First-principles data

Compound  Space group  System  Method  Remark  Result
wurtzite-type Al0.75Sc0.25N with boron substituted on 8.33% of the cation sites  -  film orientation (0001), biaxial strain -3%, one Al32Sc12B4N48 SQS, switching path: uniform, via layered hexagonal  DFT-LDA  not checked against measurements  switching barrier Eb 318.2 meV per formula unit; ΔE between final and initial polarization states, E_final − E_initial, with dopants kept on their original sites -19.1 meV per formula unit
cubic BN  F-43m  Si at the B position (SiB), in the q = +1 charge state  r²SCAN  -  N Bader charge averaged over 4 atoms located 1.7 Å from the center of the defect -2.25 e; B Bader charge averaged over 12 atoms located 2.6 Å from the center of the defect 2.20 e
a-SiO2 (4.1 OH/nm²)  -  Si atom (in C3H9O3Si; bonded to 3 O, and to O of the surface) of the adsorbed product of the step O-H* + SiPh(OMe)3 → O-Si(OMe)3* + C6H6, surface concentration Γ = 0.69 nm⁻²  HSE06 ΔSCF on r²SCAN+rVV10 geometries  its lab check passed, but had no case like this; one small patch, and a learned potential made the glass; the surface is metastable, as it has a lower form; the product may have lower forms  Si 2p3/2 XPS binding energy referred to the vacuum level of the surface before adsorption and calibrated to a single measured peak 108.30 eV; XPS chemical shift of Si 2p3/2 from the substrate component -0.61 eV
gaseous AsHCl2  -  name: dichloroarsine  ωB97M-V without VV10//ωB97X-D3(BJ)  not checked against measurements  rotationally averaged electronic polarisability in the static limit 9.06 Å3
orthorhombic Rh2Si  Pnma  random substitution of rhodium by silicon, 6.2 defects per 100 lattice sites, i.e. 9% of the Rh sublattice  GGA-PBEsol  the perfect host distorts too  mass density 9.28 g/cm³; ΔV/V0 vs. the defect-free crystal with equal site count (uncertainty ≥ 0.5 percentage points) 1.1 %
melt-quenched amorphous InGaZnO4 (quench rate 3 K/ps)  -  In atom (bonded to 7 O; 3.69 Å from the defect) at interstitial H (charge +1; as a hydroxyl; nearest metals Zn at 2.4 Å, Zn at 2.4 Å, In at 2.5 Å, Ga at 2.6 Å and Ga at 2.9 Å)  r²SCAN  such values missed their lab check, which had only other elements; a learned potential made the glass; includes a lasting rearrangement of the glass  quadrupole coupling constant C_Q of ¹¹⁵In -142 MHz; EFG tensor asymmetry 0.61
Al(CH3)F2 adsorbed on Al-terminated Al3Ta(110)  -  -  r²SCAN+rVV10//rev-vdW-DF2  the same calculation in rev-vdW-DF2 missed its lab check  adsorption energy (negative values indicate binding) -2.37 eV; formation energy w.r.t. Al(s) + CH4(g) + HF(g) + H2(g) -4.40 eV
organosilicate glass (SiCOH) with CH3/Si = 1 (Si22C22O33H66 model)  -  one Xe atom, at one supercell's bottleneck, with a closest Xe–H contact of 2.90 Å and its centre 0.87 Å from the nearest atom of the empty host  PBE0-D3(BJ) on r²SCAN+rVV10 geometries  not checked against measurements; the glass is a bond-switching model; a lower path may be missing  overall permeation barrier along the optimal minimum-energy path (MEP) through the glass, referenced to the isolated gas species 0.46 eV; activation energy for diffusion, from the most stable site to the top of the easiest path through the glass 0.78 eV
a regular O atom near the interface of amorphous SiO2 on amorphous InGaZnO4 (model 2)  -  1.7 Å into the amorphous SiO2 from interface 1, total charge +1, reaction: O-H → H on another O, sought towards the channel's middle  r²SCAN  one path at one site in one model; the start is hardly a minimum; only H's modes are counted, with one too many at the saddle; not checked against measurements  forward-barrier shift from zero-point motion with hydrogen -0.031 eV; zero-point energy correction to the forward activation energy, with deuterium -0.022 eV; ΔZPE‡_rev (H) -0.062 eV; zero-point energy correction to the reverse barrier for deuterium -0.044 eV; ZPE(final state) − ZPE(initial state), H isotope 0.030 eV; zero-point energy correction to the reaction energy, with deuterium 0.021 eV
the aqueous cleavage of the Ge-H bond of Ge(GeH3)F2-H (a cluster model of germanium) by HF2⁻  -  3 further explicit waters, etchant at 1 mol/L, associative path  ωB97M-V/C-PCM//B3LYP-D4  this method missed its lab check; the change with temperature is unreliable; ωB97M-V's barriers for Ge and SiGe are far above those from measured etch rates  log10(k_Eyring/s⁻¹) per bond at 80 °C with 1 mol/L etchant -3.5
cubic RuAl  Pm-3m  [1-11]-oriented step edge on the (110) face, vicinal model: unreconstructed (3 2 -1), single-height steps, terrace width = 6.1 Å  LDA on rescaled PBEsol geometries  the same calculation in r2SCAN+rVV10 missed its lab check  energy to form one repeat length of step edge 828 meV; ledge energy per unit length 161.4 meV/Å
the gas-phase dissociative ionization e⁻ + AlH2(iPr) → AlH2⁺ + iPr + 2 e⁻  -  -  r²SCAN-D4//ωB97X-D3(BJ)  not checked against measurements  Eth (thermochemical, 0 K) 9.96 eV
single Pt adatom on clean GaN(10-10)  -  -  r²SCAN+rVV10  this method missed its lab check on metal adatoms  energy of adsorption from the free atom (negative for stable adsorption) -4.079 eV
a single Ir adatom on Ti(0001) under 3% of biaxial tension  -  -  r²SCAN+rVV10  not checked against measurements  ΔE_hop, easy direction 0.197 eV
Ag–Pt pair (neutral atoms, isolated)  -  spin-polarized (unrestricted), lowest state found  scalar-relativistic Hartree-Fock  unlike r2SCAN's  net number of unpaired spins at a separation of 0.45 Å 3; net number of unpaired spins at a separation of 1.2 Å 5
clean Cu(111) surface  -  reaction C4H4N* + H2 → pyrrole + H* at a full inhibitor layer of pyrrole (bound by pyrrole → C4H4N* + ½ H2; 4.0 per nm²), 1.48 nm² supercell, gas pressure 10 Pa  transition-state theory on r²SCAN+rVV10  this method missed its lab check on layers' densities and losses  log10 of the desorption rate constant of the gaseous product in s⁻¹ at 250 °C 7.9; log10 of the reaction probability at 250 °C -9.7